[DFT (r2SCAN)] Ti4CN2 (Cmcm): mean Bader charge (Ti) = 1.46 e, mean Bader charge (C) = -2.07 e, mean Bader charge (N) = -1.89 e
[DFT (r2SCAN)] chalcopyrite magnesium silicon arsenide: mean Bader charge (Mg) = 1.60 e, mean Bader charge (Si) = 1.38 e, mean Bader charge (As) = -1.49 e
[DFT (r2SCAN)] Y2Ge2O7 (C2/m): mean Bader charge (Y) = 2.30 e, mean Bader charge (Ge) = 2.52 e, mean Bader charge (O) = -1.38 e
[r2SCAN+U] La3WO7 (P21/m): mean Bader charge (La) = 2.16 e, mean Bader charge (W) = 2.86 e, mean Bader charge (O) = -1.33 e
[DFT (r2SCAN)] YHfCo2Zn (Imm2): mean Bader charge (Y) = 1.51 e, mean Bader charge (Hf) = 1.29 e, mean Bader charge (Co) = -1.16 e, mean Bader charge (Zn) = -0.49 e
[DFT (r2SCAN)] Sr2CaPd2 (P4/mbm): mean Bader charge (Sr) = 1.24 e, mean Bader charge (Ca) = 0.81 e, mean Bader charge (Pd) = -1.65 e
[DFT (r2SCAN)] ScHfAu6 (Pmm2): mean Bader charge (Sc) = 1.73 e, mean Bader charge (Hf) = 1.96 e, mean Bader charge (Au) = -0.61 e
[DFT (r2SCAN)] TmNiC2 (Amm2): mean Bader charge (Tm) = 1.82 e, mean Bader charge (Ni) = 0.12 e, mean Bader charge (C) = -0.97 e
[DFT (r2SCAN)] Ca5Rh2Au (I4/mcm): mean Bader charge (Ca) = 1.24 e, mean Bader charge (Rh) = -2.08 e, mean Bader charge (Au) = -2.05 e
[r2SCAN+rVV10] Ba4PS2 (Cmcm): mean Bader charge (Ba) = 1.27 e, mean Bader charge (P) = -1.94 e, mean Bader charge (S) = -1.49 e
[DFT (r2SCAN)] Mg2PdZn3 (R-3m): mean Bader charge (Mg) = 1.55 e, mean Bader charge (Pd) = -1.63 e, mean Bader charge (Zn) = -0.49 e
[DFT (r2SCAN)] BaMg2ZnSi (I4mm): mean Bader charge (Ba) = 1.19 e, mean Bader charge (Mg) = 1.34 e, mean Bader charge (Zn) = -1.60 e, mean Bader charge (Si) = -2.27 e
[r2SCAN+rVV10] In4SeS3 (Pmn21): mean Bader charge (In) = 0.96 e, mean Bader charge (Se) = -0.88 e, mean Bader charge (S) = -0.99 e
[DFT (r2SCAN)] ScRuAuZn (Pmmm): mean Bader charge (Sc) = 1.58 e, mean Bader charge (Ru) = -0.73 e, mean Bader charge (Au) = -1.09 e, mean Bader charge (Zn) = 0.23 e
[DFT (r2SCAN)] MgNbOsAl (F-43m): mean Bader charge (Mg) = 1.57 e, mean Bader charge (Nb) = 0.76 e, mean Bader charge (Os) = -3.70 e, mean Bader charge (Al) = 1.37 e
[DFT (r2SCAN)] Tm5Ir3 (P4/ncc): mean Bader charge (Tm) = 1.45 e, mean Bader charge (Ir) = -2.42 e
[DFT (r2SCAN)] Mg4RhPd (P4/mmm): mean Bader charge (Mg) = 1.44 e, mean Bader charge (Rh) = -3.03 e, mean Bader charge (Pd) = -2.74 e
[DFT (r2SCAN)] Mg2Co2Ga (P4/mbm): mean Bader charge (Mg) = 1.54 e, mean Bader charge (Co) = -1.26 e, mean Bader charge (Ga) = -0.56 e
[DFT (r2SCAN)] NiC2N4H2 (Pnnm): mean Bader charge (Ni) = 1.27 e, mean Bader charge (C) = 1.72 e, mean Bader charge (N) = -1.40 e, mean Bader charge (H) = 0.44 e
[r2SCAN+U] Tl2PbUBr8 (P-1): mean Bader charge (Tl) = 0.71 e, mean Bader charge (Pb) = 1.23 e, mean Bader charge (U) = 2.25 e, mean Bader charge (Br) = -0.61 e
[r2SCAN+U] Cs2UOI5 (I4mm): mean Bader charge (Cs) = 0.87 e, mean Bader charge (U) = 2.29 e, mean Bader charge (O) = -0.97 e, mean Bader charge (I) = -0.61 e
[DFT (r2SCAN)] ScFe4In (F-43m): mean Bader charge (Sc) = 1.49 e, mean Bader charge (Fe) = -0.35 e, mean Bader charge (In) = -0.11 e
[r2SCAN+rVV10] Y5SiTe4 (I4/m): mean Bader charge (Y) = 1.66 e, mean Bader charge (Si) = -2.30 e, mean Bader charge (Te) = -1.50 e
[DFT (r2SCAN)] CaYCu2Si4 (Amm2): mean Bader charge (Ca) = 1.37 e, mean Bader charge (Y) = 1.68 e, mean Bader charge (Cu) = -0.57 e, mean Bader charge (Si) = -0.48 e